Calculated properties

alpha-gallium nitride, pair made of Sc at the Ga position and a H interstitial, charge +1, atom: N with 1 H at 1.03 Å, 3 Ga at 2.05 to 2.06 Å and 1 Sc at 2.15 Å, 1.0 Å from the defect; PBEsol ΔSCF on r2SCAN geometries (remark: such values missed their lab check); change in nitrogen 1s binding energy from its perfect-crystal value 1.39 eV
β-silicon nitride, pair made of Hf at the Si position and Mg at the Si position, charge 0, atom: N with 1 Si at 1.65 Å, 1 Hf at 1.87 Å and 1 Mg at 1.92 Å, 1.9 Å from the defect; PBEsol ΔSCF on r2SCAN geometries (remark: such values missed their lab check); N 1s BE shift referenced to the same crystallographic site in the pristine host -1.96 eV; N 1s core-level shift with respect to the site-averaged pristine bulk value -1.86 eV
w-aluminum nitride, pair made of Hf at the Al position and Li at the Al position, charge -1, atom: N with 2 Al at 1.83 Å, 1 Hf at 1.96 Å and 1 Li at 2.08 Å, 2.0 Å from the defect; r2SCAN ΔSCF (remark: such values missed their lab check); change in nitrogen 1s binding energy from its perfect-crystal value -1.24 eV; initial-state contribution to the N 1s core-level shift relative to the perfect crystal -0.98 eV; ΔEB(N 1s) due to final-state effects (vs. the pristine host) -0.26 eV
pristine copper (111) substrate, N atom (bonded to 2 C and Si, and to Cu of the surface) of intact adsorbed trimethyl(pyrrolidino)silane, at a coverage of 0.67/nm²; r2SCAN ΔSCF on r2SCAN+rVV10 geometries (remark: not checked against measurements); core-level N 1s binding-energy shift (relative to N bonded to 2 C and Si in gaseous SiMe3(NC4H8), after adding the adsorbate-free surface's work function) 0.08 eV; initial-state part of the N 1s shift (relative to N bonded to 2 C and Si in gaseous SiMe3(NC4H8), after adding the adsorbate-free surface's work function) 2.33 eV; final-state (screening) part of the N 1s shift (relative to N bonded to 2 C and Si in gaseous SiMe3(NC4H8), after adding the adsorbate-free surface's work function) -2.25 eV
OH-terminated m-HfO₂(1̄11) (terminal OH: 2.3 nm⁻², bridging OH: 2.3 nm⁻²), N atom (in C4H12N2Sn; bonded to 2 C and Sn, and to Hf of the surface) of the adsorbed product of the step O-H* + O-Sn(NMe2)3* → (O)2Sn(NMe2)2* + HNMe2 (earlier: Sn(NMe2)4 binds at O-H and loses NMe2 as HNMe2), at a coverage of 0.76/nm²; HSE06 ΔSCF on r2SCAN+rVV10 geometries (remark: not checked against measurements; the product may have lower forms); ΔEB(N 1s) vs. gas-phase Sn[N(CH3)2]4 (N bonded to 2 C and Sn) 0.34 eV